DFT results

Crystal & Symmetry & Functional & Formation energy [eV/atom] \\
\hline
aluminum orthotantalate (AlTaO$_{4}$) & I4$_{1}$md & r2SCAN meta-GGA & -3.17 \\
Ca2MnSb2 & P42/mcm & r2SCAN meta-GGA & -0.95 \\
Cm$_{3}$NiPd$_{2}$ & Cmcm & r2SCAN meta-GGA & -0.64 \\
Na$_{2}$O$_{6}$OsRu & P2$_{1}$/c & r2SCAN meta-GGA & -1.42 \\
Nb$_{7}$O$_{11}$ & P$\bar{4}$m2 & r2SCAN meta-GGA & -2.54 \\
Br$_{2}$HW & Cmcm & r2SCAN+U+rVV10 & -0.28 \\
LuNaO$_{6}$Si$_{2}$ & C2/c & r2SCAN meta-GGA & -3.15 \\
Ba2TiTaO6 & Fm-3m & r2SCAN meta-GGA & -3.33 \\